Simulation summary

| compound | symmetry | case | theory | remark | result |
|---|---|---|---|---|---|
| Cu$_{4}$Ni$_{5}$ (001) | I4/mmm | 7.0 Å film | PBEsol | - | calculated band-gap energy 0.00 eV |
| MoGaO$_{4}$F (100) | P4/nmm | 6.8 Å film | PBEsol | - | IP 8.20 eV |
| HgZnCd$_{4}$Te$_{6}$ | P1 | - | r2SCAN | - | orientationally averaged effective hole mass (harmonic average) 0.183 m_0; ΔE$_{mix}$ vs. Cc Cd$_{2}$HgTe$_{3}$ and Cc Cd$_{2}$ZnTe$_{3}$ 2.275 meV/atom |
| Al$_{5}$Ga$_{2}$N$_{7}$ | C2/m | O incorporated on the N sublattice (O$_{\mathrm{N}}$) (next to 5 Al and 1 Ga), 14.3% O | r2SCAN | - | a 9.412 Å; unit-cell parameter b 4.057 Å; lattice constant c 6.646 Å; mean distance between the dopant and its 6 nearest neighbours 2.150 Å; volumetric strain based on volume per atom 4.861 % |
| Al$_{3}$PdMg$_{3}$Ge$_{2}$ | P-62m | - | WC | - | density of states within about 0.2 eV of the Fermi energy 0.195 states/eV per atom |
| TaMoReSe6 | Cm | - | rVV10 | - | wavenumber of the lowest-lying optical phonon at the Brillouin zone centre (negative if imaginary) 80.70 1/cm |
| AlGaSTe$_{2}$ | Cc | - | B3LYP | - | calculated band-gap energy 3.09 eV |
| AlMo$_{3}$V$_{3}$ (010) | P-1 | 11.3 Å film | HSE12 | - | calculated band-gap energy 0.00 eV |
| A-type Y$_{2}$O$_{3}$ | - | N incorporated on the O sublattice (N$_{\mathrm{O}}$) (6-fold site), 1 in 18 | PBEsol | - | total spin moment per cell 1 μB |
| CuZr$_{2}$Hf | P4/mmm | Ta incorporated on the Hf sublattice (Ta$_{\mathrm{Hf}}$), 1 in 8 | r²SCAN+D3(BJ)-ATM | - | density of states within about 0.4 eV of the Fermi energy 0.840 states/eV per atom |
| BaSiTe$_{3}$ (100) | P-1 | 5.6 Å film | PBEsol+D3(BJ) | - | IP 4.94 eV |
| HgB$_{2}$SnO$_{6}$ | R-3 | - | LDA | - | cell volume per atom 10.7 Å³/atom |
| TaSe$_{3}$ | P2$_{1}$/m | Au incorporated on the Ta sublattice (Au$_{\mathrm{Ta}}$) (site 1 of 2), 1 in 12 | HISS | - | density of states within about 0.4 eV of the Fermi energy 0.143 states/eV per atom |
| TlHfS2F | P21/m | (010) surface, 5.5 Å film | HSE06 | - | calculated band-gap energy 1.98 eV |
| LaCu4Al8 | Immm | - | r2SCAN | - | a 5.128 Å; unit-cell parameter b 8.860 Å; lattice constant c 8.860 Å |
| Ti$_{2}$GeO$_{6}$ | C2/c | Ga incorporated on the Ge sublattice (Ga$_{\mathrm{Ge}}$), 1 in 4 | HSE06 | doubtful: it includes the strain energy of another functional's geometry | substitutional energy 2.84 eV |
| Sn$_{4}$GeSe$_{10}$ | P-3m1 | neutral Se vacancy (V$_{\mathrm{Se}}$) (site 5 of 5), 45-atom cell | r²SCAN+D3(BJ) | - | average outward movement of the atoms coordinating the defect site 0.054 Å; maximum atomic displacement in the host lattice 0.590 Å |
| Bi$_{2}$MgCaRb$_{2}$ | P-4m2 | neutral Ca-on-Mg antisite defect (Ca$_{\mathrm{Mg}}$), 24-atom cell | sX-LDA | - | calculated largest E$_{g}$ near the Fermi energy 0.797 eV; calculated ε(lowest unoccupied) − ε(highest occupied) 0.797 eV |
| RuTi$_{2}$Si$_{2}$ | P4/mbm | - | r2SCAN | - | density of states within about 0.4 eV of the Fermi energy 0.598 states/eV per atom |
| CdLiPSe$_{4}$ (100) | I-4 | 15.4 Å film | HSE06 | - | E$_{surf}$ 0.21 J/m² |
| Cu$_{2}$Li$_{2}$TeO$_{6}$ | C2/m | neutral Xe in an interstitial position (Xe$_{\mathrm{i}}$), 33-atom cell, from the pure elements | HSE06 | doubtful: it includes the strain energy of another functional's geometry | formation enthalpy 7.17 eV |
| ZrGe$_{2}$Si$_{3}$N$_{8}$ | Imm2 | neutral Zr-on-Ge antisite defect (Zr$_{\mathrm{Ge}}$), 28-atom cell | SCAN | - | calculated largest E$_{g}$ near the Fermi energy 2.299 eV; calculated ε(lowest unoccupied) − ε(highest occupied) 2.299 eV |
| AgSn2As3 | Cc | (010) surface, 19.2 Å film | TASK | - | calculated band-gap energy 0.00 eV |
| SrSeO$_{3}$ (100) | P2$_{1}$/m | 16.9 Å film | MACE-MPA-0 (machine-learned potential) | - | E$_{surf}$ 0.62 J/m² |
| MoAs$_{2}$ (010) | C2/m | 9.8 Å film | HSE06 | - | workfunction 4.64 eV |
| HfSnGe2O8 | Imm2 | neutral Sn-on-Ge antisite (site 1 of 2), 36-atom cell | TPSS | - | calculated largest E$_{g}$ near the Fermi energy 2.017 eV; calculated ε(lowest unoccupied) − ε(highest occupied) 2.017 eV |
| Sn$_{4}$AsSeS$_{2}$ | P2/m | I incorporated on the S sublattice (I$_{\mathrm{S}}$) (site 1 of 2), 1 in 8 | HSEsol | - | density of states within about 0.4 eV of the Fermi energy 0.263 states/eV per atom |
| Ba2AuCuAs2 | P-6m2 | (11-20) surface, 11.0 Å film | HSE06 | - | electron affinity (EA) 2.97 eV |
| AlTaTi (10-10) | P6$_{3}$/mmc | 7.9 Å film | EAM (force field) | - | E$_{surf}$ 1.26 J/m² |
| Al$_{5}$GaAg | P4/mmm | Hg incorporated on the Ga sublattice (Hg$_{\mathrm{Ga}}$), 1 in 4 | r2SCAN | - | a 3.957 Å; lattice constant c 7.914 Å; mean distance between the dopant and its 12 nearest neighbours 2.894 Å; volumetric strain based on volume per atom 1.486 % |
| GaCd$_{2}$AgS$_{2}$Se$_{2}$ | Cm | Bi incorporated on the Se sublattice (Bi$_{\mathrm{Se}}$) (next to 3 Cd and 1 Ga), 1 in 8 | r²SCAN+D3(BJ)-ATM | doubtful: the moment doesn't fit the electron count, so bands are partly filled on this k-mesh | calculated ε(lowest unoccupied) − ε(highest occupied) 0.000 eV |
| V$_{7}$Si (100) | I4/mmm | 6.3 Å film | MACE-MPA-0 (machine-learned potential) | - | E$_{surf}$ 2.38 J/m² |